Simulation summary

- Y2TaS5 (#2): r2SCAN+rVV10 calculated bandgap 0.18 eV
- FeGa2S5 (#31): HSE06+D3 calculated bandgap 1.72 eV